First-principles data

PdNi₅, slab model of the (100) surface, thickness ≈ 8 Å, indexed as {110} in the underlying cubic cell, Mn substituted for the outermost Ni
functional: DFT (PBE)
workfunction: 3.3 eV

(100)-oriented BaSeS₃ surface [P2₁/m], t_film = 21.7 Å
functional: HSE06@PBE
theoretical energy gap: 1.9 eV

(11-20)-oriented thallium indium sulfide-III surface, t_film = 9.6 Å
functional: DFT-LDA
remark: doubtful: it includes the strain energy of another functional's geometry
specific surface energy: 0.6 J/m2

RuCuBC [Amm2]
functional: rev-vdW-DF2
theoretical energy gap: 0.0 eV